Crystal & Space group & System & Theory & Remark & Result \\
\hline
Sn2SSe2Te & Imm2 & (110) surface, 16.3 Å film & DFT-PBEsol & - & ⟨dNN⟩ 2.665 angstrom; film thickness (nucleus to nucleus) 14.89 angstrom; minimum distance between any two atoms 2.465 angstrom \\
Ba5SrSO5 & Cm & - & SCAN+rVV10 & doubtful: it includes the strain energy of another functional's geometry & energy of mixing ΔE_mix (reference states: Ba5SrO6 and Ba5SrS6, both in space group C2/m) 66.55 meV/atom \\
Ca2LuSbO6 & R-3 & - & DFT-HSE06 & - & volume per atom 13.1 Å³ per atom \\
intermetallic NbVW & Imma & neutral vanadium vacancy, relative to the pure elements, supercell of 36 atoms & DFT-HSE06 & doubtful: it includes the strain energy of another functional's geometry & defect formation enthalpy ΔHf 4.08 eV \\
CaP2O4H4 & C2/c & F substituting for O (2-fold site), 1 in 16 & DFT (LDA) & - & total spin magnetic moment of the cell 1 μB; highest spin moment of any atom 0.443 μB \\
Ta4V4Fe3Co & P4/nbm & - & MACE-MPA-0 (machine-learned potential) & - & Debye temperature ΘD from the average sound velocity 312.9 K \\
Nb3WMo2 & Imma & (001) surface, 13.6 Å film & DFT-HSE06 & - & computed energy gap 0.00 eV \\
Co2PdNi & I-4m2 & (100) surface, 5.4 Å film & DFT-PBEsol & - & D(E) averaged from about 0.2 eV below to about 0.2 eV above EF 1.437 states/eV per atom; spin polarization around the Fermi energy -79.87 %; highest spin moment of any atom 1.978 μB \\
double perovskite MgLa2PtO6(010) surface & - & 11.3 Å thick layer & EV93 & - & computed direct band gap 0.692 eV \\
CdInSbSe & - & (11-20) film, about 9 Å thick (on the ordered crystal's own axes), with As for the outermost Sb & DFT-HSE06 & - & electron affinity 3.89 eV \\
K2TiBr4I2 & C2/m & Nb substituting for Ti, 1 in 4 & DFT-r2SCAN & - & length of lattice vector a 13.34 angstrom; cell length b 7.483 angstrom; c lattice constant 7.624 angstrom; average nearest-neighbor distance at the 6-coordinate dopant site 2.661 angstrom; change in cell volume per atom 0.710 % \\
In7GaSe7S & Pm & - & HSE06+D3(BJ) & - & computed largest energy gap near the Fermi level 1.237 eV; computed gap between the highest occupied and lowest unoccupied levels 1.237 eV \\
intermetallic CaLa3In8 & R3m & - & DFT-r2SCAN & - & computed energy gap 0.00 eV \\
HfTa2MoC3 & R3m & - & HISS & - & D(E) averaged from about 0.4 eV below to about 0.4 eV above EF 0.158 states/eV per atom \\
intermetallic CaFeSn3 & I4mm & neutral Fe vacancy, relative to the pure elements, supercell of 25 atoms & DFT-PBEsol & - & defect formation enthalpy ΔHf -0.34 eV \\
Co2Pd3Ni2 & R3m & (11-20) surface, 3.9 Å film & DFT-PBEsol & - & surface energy per unit area 2.18 J m⁻² \\